Computed values

At the Hartree-Fock level, NaAu3ZrTe4 in Ima2, No. 46 (remark: doubtful: it includes the strain energy of another functional's geometry) shows a relative energy vs. P-43m ordering of 164.9 meV per atom.
At the PET-OMat-S (machine-learned potential) level, ordered Hg0.75Zn0.25S in P-43m, No. 215 (chemically ordered, P-42m) shows a relative energy vs. P-43m ordering of 0.000 meV per atom.